- LiAcSbH [P3m1]: r2SCAN meta-GGA hydrostatic charge constant (dh) 5.6 pC/N, algebraically smallest principal piezoelectric strain constant under a polar-axis field -4.0 pC/N, largest shear piezoelectric strain coefficient in any orientation 16.9 pC/N, largest squared coupling factor of the thickness-shear mode 5.5 %
- Al2TlKTe4 [Cc, no. 9]: r2SCAN meta-GGA calculated density 4.72 g/cm3, energy above the convex hull of competing phases 10 meV atom⁻¹, cohesive energy 3.16 eV per atom
- HfInBr3F2 [Cm, no. 8]: r2SCAN+rVV10 volume 26.6 Å³ per atom
- Bi3CsS5 [Pnma, no. 62]: HSE06 hybrid DFT calculated smallest direct band-gap energy Eg,dir 2.05 eV
- AgS [P63/mmc]: r2SCAN meta-GGA transparency bandwidth above the lowest plasmon energy 0.00 eV, width of the photon-energy interval showing hyperbolic behaviour 0.83 eV, chroma √(a*² + b*²) 17, color coordinate L* 42, colour coordinate a* 15, colour coordinate b* -9
- Pb2KRbO3 [R32, no. 155]: HSE06 hybrid DFT calculated Eg 2.59 eV
- W2O5Cl2 [C2/m]: optB86b-vdW formation energy per atom -1.99 eV per atom
- TaHg2OF5 [P1, no. 1]: r2SCAN+D4 formation energy per atom -2.55 eV per atom
- OsFeTi2 [Fm-3m, no. 225]: phonons alone in r2SCAN, at 300 K r2SCAN electron mean free path at room temperature 44.4 nm
- AlScZn3O6 [R3m, no. 160]: r2SCAN meta-GGA calculated density 4.92 g/cm3, energy above the convex hull of competing phases 38 meV atom⁻¹, cohesive energy 5.15 eV per atom
- Pt3YGe [P4mm, no. 99]: isotropic Eliashberg theory in PBEsol superconducting Tc within the isotropic approximation to Eliashberg theory 0.0 K
- cubic MoBaO3: r2SCAN meta-GGA net magnetization 0.00 μB per atom
- HgP2 [P-3m1]: r2SCAN+D4 calculated density 6.29 g/cm3
- LaH3 [P63cm, no. 185], temperature: 300, bands: hse06, carriers: holes, doping: 19: perturbation theory (r2SCAN) ion-clamped dielectric constant passed to AMSET 5.9
- AlAuLi [P63/mmc, no. 194]: r2SCAN, from the optical spectrum Drude plasma energy ħω_p 7.37 eV
- Mg2In [Pnma]: DFT (PBEsol) volume 22.3 Å³ per atom